Simulation summary

With r2SCAN on r2SCAN+rVV10 geometries, we obtain for a surface N atom (bonded to 2 H and Si, and to Hf of the adsorbate; donating 2 H bonds to N; level with the adsorbate-free surface's top heavy atom; one of 2 alike) beside the adsorbed product of the step Hf-N-H* + AlMe3 → Hf-N-AlMe2* + CH4 (earlier: HfCl4 binds at N-H and loses Cl as HCl, then NH3 replaces the grafted group's Cl with NH2, releasing HCl (three times)) on β-Si3N4(0001) (6.0 NH2/nm², 6.0 NH/nm²) (coverage 0.67 per nm²) (remark: the product may have lower forms) a ground-state Bader charge of N of -1.67 e, a Bader charge of N with the core hole (hole charge included) of -1.47 e and a difference between the highest and lowest initial-state N 1s shifts of like atoms of 0.19 eV.

Calculations on an N atom (bonded to H and 2 C, and to Al of the surface; donating an H bond to N) of intact adsorbed HNMe2 on bare AlN(10-10) surface (coverage 1.08 per nm²) with r2SCAN on r2SCAN+rVV10 geometries yield a ground-state Bader charge of N of -1.38 e, a Bader charge of N with the core hole (hole charge included) of -1.29 e and a Bader electron gain ΔN of the adsorbate in response to core ionization (overestimates the transferred charge) of 0.20.

Calculations on an N atom (in F2N; bonded to 2 F, and to C of the surface) of reacted NF3 (split into CH3F2N (with CH3 from the slab, with no bond to the surface) and F (on Si)) on amorphous SiO2 with a surface Si-CH3 density of 4.1 nm⁻² (coverage 0.69 per nm²) with r2SCAN on r2SCAN+rVV10 geometries (remark: one small patch, and a learned potential made the glass; other products may be lower) yield a ground-state Bader charge of N of 0.15 e, a Bader charge of N with the core hole (hole charge included) of 0.07 e and a Bader electron gain ΔN of the adsorbate in response to core ionization (overestimates the transferred charge) of 0.37.

With r2SCAN on r2SCAN+rVV10 geometries, we obtain for an N atom (in C6H14NSi; bonded to 2 C and Si) of reacted SiH3(NiPr2) (split into C6H14NSi (on O and Ru) and 3 × H (on Ru)) on Ru(0001), with a quarter layer of O in hcp hollows (2×2) (coverage 0.99 per nm²) (remark: other products may be lower) a ground-state Bader charge of N of -1.54 e, a Bader charge of N with the core hole (hole charge included) of -1.33 e and a Bader electron gain ΔN of the adsorbate in response to core ionization (overestimates the transferred charge) of 0.57.

With r²SCAN, we obtain for P on N's site next to P on N's site in wurtzite GaN (P63mc) (charge +2, atom: N with 4 Ga at 1.91 to 1.99 Å, 3.6 Å from the defect) a ground-state Bader charge of N of -1.58 e and a Bader charge difference Δq of N (defective minus pristine crystal) of 0.03 e.